First-principles data

SevenNet-l3i5 (machine-learned potential) run on K2SeCl4 (I4/mmm) finished: elastic stiffness c44 = 3.86 GPa, Poisson's ratio (Hill) = 0.281, polycrystalline P-wave velocity = 2.812 km s⁻¹, S-wave velocity of the polycrystalline material = 1.552 km s⁻¹, elastic Debye temperature θ_D = 162.6 K
MACE-MPA-0 (machine-learned potential) run on Zr2Ti2PbGa (I4mm) finished: elastic stiffness c44 = 47.09 GPa, Poisson's ratio (Hill) = 0.312, polycrystalline P-wave velocity = 4.621 km s⁻¹, S-wave velocity of the polycrystalline material = 2.414 km s⁻¹, elastic Debye temperature θ_D = 293.6 K
PBEsol run on BaRhPO6 (P312) finished: elastic stiffness c44 = 38.12 GPa, largest single-site spin moment (m_max) = 0.864 μB, Poisson's ratio (Hill) = 0.327, polycrystalline P-wave velocity = 5.957 km s⁻¹, S-wave velocity of the polycrystalline material = 3.023 km s⁻¹, elastic Debye temperature θ_D = 426.0 K
PET-MAD-S 1.6 (machine-learned potential) run on Hf3TaAl2C2 (P3m1) finished: elastic stiffness c44 = 124.9 GPa, Poisson's ratio (Hill) = 0.182, polycrystalline P-wave velocity = 5.283 km s⁻¹, S-wave velocity of the polycrystalline material = 3.292 km s⁻¹, elastic Debye temperature θ_D = 430.4 K
PBEsol run on SrSnO3 (strontium tin oxide) (R-3) finished: elastic stiffness c44 = 46.81 GPa, maximum zone-centre phonon frequency ω_max of the modelled cell = 594.2 cm⁻¹, Poisson's ratio (Hill) = 0.325, polycrystalline P-wave velocity = 5.614 km s⁻¹, S-wave velocity of the polycrystalline material = 2.861 km s⁻¹, elastic Debye temperature θ_D = 389.6 K
PET-OMAD-S (machine-learned potential) run on W-Ir-Al compound WIr5Al4 (P4/mmm) finished: elastic stiffness c44 = 155.4 GPa, Poisson's ratio (Hill) = 0.283, polycrystalline P-wave velocity = 5.208 km s⁻¹, S-wave velocity of the polycrystalline material = 2.864 km s⁻¹, elastic Debye temperature θ_D = 397.8 K
GFN1-xTB (tight binding) run on GaAl5NAs5 (P3m1) (remark: doubtful: the cell is unstable against strain in DFT) finished: elastic stiffness c44 = 20.43 GPa, Poisson's ratio (Hill) = 0.343, Vickers hardness (empirical model) = 3.655 GPa, polycrystalline P-wave velocity = 5.003 km s⁻¹, S-wave velocity of the polycrystalline material = 2.448 km s⁻¹, elastic Debye temperature θ_D = 300.0 K
SevenNet-0 (machine-learned potential) run on NaFe2BiO6 (sodium iron bismuth oxide) (R3) (remark: doubtful: it relaxed to a cell whose proportions differ from the given one's by over 8%) finished: elastic stiffness c44 = 40.60 GPa, Poisson's ratio (Hill) = 0.329, polycrystalline P-wave velocity = 5.294 km s⁻¹, S-wave velocity of the polycrystalline material = 2.673 km s⁻¹, elastic Debye temperature θ_D = 387.8 K